| formula | symmetry | theory | bulk modulus K [GPa] | experiment |
|---|---|---|---|---|
| zinc blende AlSb | - | GGA-PBEsol | 54 | bulk modulus = 59.4 GPa (300 K) |
| Ta7NbC8 | C2/m | GGA-PBE | 322 | - |
| AuAgHg2 | Pmm2 | MACE-MPA-0 (machine-learned potential) | 71 | - |
| Mg4SnSiO8 | P2/m | MACE-MPA-0 (machine-learned potential) | 144 | - |